formula & symmetry & case & method & remark & result \\
\hline
c-BN & - & Ti-for-B substitution (Ti(B)), charge 0, spin 1/2, about D2d symmetry, nucleus: Ti with 4 N at 1.85 Å, part of the defect and with the most spin & HSE06 hybrid DFT & not checked against measurements & CQ(⁴⁷Ti) 41.8 MHz; nuclear quadrupole coupling asymmetry η 0.00 \\
anatase TiO₂ & I4₁/amd & N–N complex (N(O)–N(O)), charge +1, spin 1/2, about Cs symmetry, nucleus: Ti with 4 O at 1.84 to 1.93 Å and 2 N at 1.90 to 2.23 Å, 2.23 Å from the atom with the most spin & DD-PBE0 on HSE06 geometries & not checked against measurements; this charge is never the stable one & CQ(⁴⁷Ti) 6.80 MHz \\
HfSiO₄ & I4₁/amd & vacancy–Ti complex (Vac(Si)–Ti(Hf)), charge -3, spin 1/2, about Cs symmetry, nucleus: Ti with 6 O at 1.75 to 2.39 Å, part of the defect, 3.73 Å from the atom with the most spin & r2SCAN on HSE06 geometries & not checked against measurements & CQ(⁴⁷Ti) -22.5 MHz \\
beta-Ga₂O₃ & C2/m & Ti–C complex (Ti(Ga)–C(O)), charge 0, spin 1/2, on the Ga site with 6 O at a mean 2.00 Å and the O site with 3 Ga at a mean 1.87 Å, about Cs symmetry, nucleus: Ti with 1 C at 1.91 Å and 5 O at 1.92 to 2.15 Å, part of the defect, 1.91 Å from the atom with the most spin & PBEsol on HSE06 geometries & not checked against measurements; this charge is never the stable one & CQ(⁴⁷Ti) -48.2 MHz \\
HfO2 & Pca21 & Ti on Hf's site, charge -2, spin 1, about C1 symmetry, nucleus: Ti with 7 O at 2.15 to 2.40 Å, part of the defect and with the most spin & r2SCAN on HSE06 geometries & not checked against measurements; the electron may be partly the host's own & CQ(⁴⁷Ti) -24.3 MHz \\
wurtzite AlN & - & Ti-for-Al substitution (Ti(Al)), charge -1, spin 1, about C3v symmetry, nucleus: Ti with 4 N at 2.07 to 2.22 Å, part of the defect and with the most spin & PBEsol on HSE06 geometries & not checked against measurements & CQ(⁴⁷Ti) 2.11 MHz \\